{"compound": "gaseous BOF", "system": "name: fluorooxoboron", "method": "G0W0@ωB97X-D3(BJ)//ωB97X-D3(BJ)", "remark": "not checked against measurements", "binding energy of occupied level 4 (counted from the highest, with levels of like energy grouped) [eV]": 21.2, "binding energy of occupied level 5 (counted from the highest, with levels of like energy grouped) [eV]": 31.2, "binding energy of occupied level 6 (counted from the highest, with levels of like energy grouped) [eV]": 40.5}